Simulation summary

Task: estimate the DFT (r2SCAN) result for Y2Si3 [Fdd2, orthorhombic].
Answer: energy of formation -0.6 eV per atom

Task: estimate the MACE-MPA-0 (machine-learned potential) result for La4Pt4Bi3Sb [Imm2, orthorhombic].
Answer: energy of formation -1.0 eV per atom

Task: estimate the PET-OMAD-S (machine-learned potential) result for NbRhSi [F-43m, cubic].
Answer: energy of formation -0.7 eV per atom

Q: What does DFT (r2SCAN) give for SrCaBeP2 [Cmc21]?
A: The energy of formation is -1.1 eV per atom.

Task: estimate the hybrid DFT (HSE06) result for Pb4MgS3Se2 [I4mm, tetragonal].
Answer: energy of formation -0.7 eV per atom

Q: What does DFT (r2SCAN) give for KLiO [Cmce, orthorhombic]?
A: The energy of formation is -1.6 eV per atom.

Q: What does PET-OMat-S (machine-learned potential) give for In4N2PAs [P3m1, trigonal]?
A: The energy of formation is 0.1 eV per atom.

Q: What does DFT (LDA) give for RbKAuSb [Ama2, orthorhombic] (remark: doubtful: it includes the strain energy of another functional's geometry)?
A: The energy of formation is -0.5 eV per atom.

Q: What does hybrid DFT (HSE06) give for KCu3SSe [P3m1, trigonal]?
A: The energy of formation is -0.6 eV per atom.

Q: What does SCAN give for Rb2PbZnF6 [Fm-3m, cubic] (remark: doubtful: it includes the strain energy of another functional's geometry)?
A: The energy of formation is -2.7 eV per atom.

Task: estimate the hybrid DFT (HSE06) result for Gd3ScO [Pm-3m] (remark: not the ground state).
Answer: energy of formation -1.1 eV per atom

Task: estimate the MS1 result for K2ThSb2 [P-3m1, trigonal].
Answer: energy of formation -0.5 eV per atom

Q: What does DFT (r2SCAN) give for TiRh2Al3 [P4/mmm, tetragonal]?
A: The energy of formation is -0.9 eV per atom.

Q: What does hybrid DFT (HSE06) give for ZrIrAl [P63/mmc, hexagonal] (remark: doubtful: it includes the strain energy of another functional's geometry)?
A: The energy of formation is -0.8 eV per atom.

Task: estimate the BLYP+D3(BJ) result for CuHg2InSe4 [I-42m, tetragonal].
Answer: energy of formation -0.3 eV per atom

Q: What does TM give for Sr8RuIr3 [Pm-3m, cubic]?
A: The energy of formation is 0.3 eV per atom.

Q: What does DFT (LDA) give for Al6P4AsSb [P3m1, trigonal] (remark: doubtful: it includes the strain energy of another functional's geometry)?
A: The energy of formation is -0.5 eV per atom.

Q: What does LAK give for Ca2InIO6 [R3, rhombohedral] (remark: doubtful: it includes the strain energy of another functional's geometry)?
A: The energy of formation is -1.8 eV per atom.

Task: estimate the hybrid DFT (HSE06) result for TaTiC [P31m, trigonal].
Answer: energy of formation -0.7 eV per atom

Q: What does hybrid DFT (HSE06) give for In2WO6 [P-31m, trigonal]?
A: The energy of formation is -1.7 eV per atom.

Task: estimate the rSCAN result for Rb2AgAlCl6 [Fm-3m, cubic] (remark: doubtful: it includes the strain energy of another functional's geometry).
Answer: energy of formation -1.8 eV per atom

Task: estimate the DFT (r2SCAN) result for La3Ga2 [I4/mmm, tetragonal].
Answer: energy of formation -0.5 eV per atom

Task: estimate the DFT-PBEsol result for RbAgC2 [P4/mmm, tetragonal].
Answer: energy of formation 0.4 eV per atom

Task: estimate the rev-vdW-DF2 result for SrAl2S2Se2 [Cccm] (remark: doubtful: it includes the strain energy of another functional's geometry).
Answer: energy of formation -1.5 eV per atom

Q: What does hybrid DFT (HSE06) give for Pb2ZnSSe2 [Imm2, orthorhombic]?
A: The energy of formation is -0.5 eV per atom.

Task: estimate the DFT (r2SCAN) result for La2Al3Ga [Pmm2, orthorhombic].
Answer: energy of formation -0.6 eV per atom

Q: What does DFT (r2SCAN) give for HfGeO4 [I41/a]?
A: The energy of formation is -2.8 eV per atom.

Task: estimate the DFT-PBEsol result for Pt4GeSi [P4/mmm, tetragonal].
Answer: energy of formation -0.6 eV per atom

Task: estimate the DFT-PBEsol result for Sc4In3N7 [Immm, orthorhombic].
Answer: energy of formation -1.1 eV per atom

Q: What does r²SCAN+D3(BJ)-ATM give for Cu2Ga2SeSTe2 [C2, monoclinic]?
A: The energy of formation is -0.5 eV per atom.

Q: What does DFT (r2SCAN) give for Ga3AlP3N [R3m, rhombohedral]?
A: The energy of formation is -0.5 eV per atom.

Task: estimate the N12 result for Sr2ScNbO6 [R-3] (remark: doubtful: it includes the strain energy of another functional's geometry).
Answer: energy of formation -3.1 eV per atom